First-principles data

Within PBEsol, ZrTaPt [P4/nmm] is found to have a B0 of 170 GPa.